Computed values

compound	symmetry	system	theory	energy released on reaction with solid S (RPA) [eV per S atom]
orthorhombic CoTe2	Pnnm	reaction: uptake_S	the RPA on a reaction (on r2SCAN's orbitals)	0.43
Pd6Sn2Ge	P-62m	reaction: uptake_S	the RPA on a reaction (on r2SCAN's orbitals)	0.29
NiP	Cmc21	reaction: uptake_S	the RPA on a reaction (on r2SCAN's orbitals)	0.50
Co3Ir	P63/mmc	reaction: uptake_S	the RPA on a reaction (on r2SCAN's orbitals)	0.86